First-principles data

Task: estimate the PET-MAD-S 1.6 (machine-learned potential) result for CaMg5Sb4 (space group P-3m1, no. 164).
Answer: lowest optical phonon frequency at Γ (imaginary shown as negative) 44.12 1/cm, isotropic average of the lattice thermal conductivity tensor at 300 K 1.251 W/mK, κ_lat ⊥ c at 300 K 1.277 W/mK, κL along the c axis at 300 K 1.198 W/mK and mean phonon thermal conductivity κph at 300 K, excluding phonon-isotope scattering 1.266 W/mK

Q: What does GGA-PBEsol give for SrAuAs (space group P-6m2, no. 187) (fixed SrAuP cell)?
A: The lowest optical phonon frequency at Γ (imaginary shown as negative) is 36.57 1/cm.

Q: What does r2SCAN+D3(BJ) give for Zr3PtSe8 (space group P-3m1, no. 164) (external pressure of 6 GPa)?
A: The lowest optical phonon frequency at Γ (imaginary shown as negative) is 30.00 1/cm.

Task: estimate the PET-OMAD-S (machine-learned potential) result for ScTa2Ru3 (space group P4/mmm, no. 123).
Answer: lowest optical phonon frequency at Γ (imaginary shown as negative) 79.36 1/cm